DFT results

When a Cu atom occupying a Pb lattice site in rhombohedral Pb₂ZrTiO₆ (lead zirconate titanate 50/50) (space group R3m) (site 3a, first shell 9 × O at 2.77 Å on average, in the dopant's best-case growth limit, with Cu at -0.47 eV and Pb at -1.39 eV versus their elemental reference phases) is calculated with r2SCAN with HSE06 band edges (remark: not checked against measurements), the defect formation energy of the +1 charge state for E_F at the valence band edge is -0.06 eV, the defect formation energy of the 0 charge state for E_F at the valence band edge is 0.97 eV, the defect formation energy of the -1 charge state for E_F at the valence band edge is 3.13 eV and the ΔH_f (E_F = E_VBM + E_g/2) is 0.97 eV. We ran LAK on r2SCAN geometries on an O atom (bonded to 1 In, 1 Ga and 1 Zn; 3.84 Å from the defect) at an O vacancy holding one H (charge +1; as H on metal; the missing O was bonded to 2 In and 2 Zn; nearest metals In at 1.9 Å, In at 2.4 Å, Zn at 2.8 Å, Zn at 2.8 Å and Zn at 3.0 Å) in a-InGaZnO₄ (cooling rate 270 K/ps) (remark: such values missed their lab check; a learned potential made the glass) and found that its ¹⁷O quadrupole coupling constant (C_Q) is 4.09 MHz. When an isolated neutral He–Au atom pair (lowest-energy state found, with respect to the isolated atoms) is calculated with scalar-relativistic Hartree-Fock (remark: not checked against measurements), the interaction energy at a separation of 0.35 Å is 718.2 eV, the interaction energy at a separation of 0.4 Å is 506.8 eV, the interaction energy at a separation of 0.45 Å is 364.0 eV, the interaction energy at a separation of 0.5 Å is 265.8 eV, the interaction energy at a separation of 0.6 Å is 148.3 eV and the interaction energy at a separation of 0.7 Å is 87.11 eV. We ran DFT (r2SCAN) on Cr diffusing interstitially in 4H-carborundum (path: the lowest for long-range travel within one plane, charge 0) (remark: a change of spin could lower the barrier; the supercell may bias an open shell's anisotropy; not checked against measurements) and found that its dE_m/dε for in-plane biaxial strain, (001) plane (ε > 0 in tension) is 47 meV/%, its (∂E_m/∂ε)_min over orientations, uniaxial stress along [100], tension positive is -13 meV/% and its max. dE_m/dε over orientations (uniaxial stress ∥ [100], tensile ε > 0) is 53 meV/%.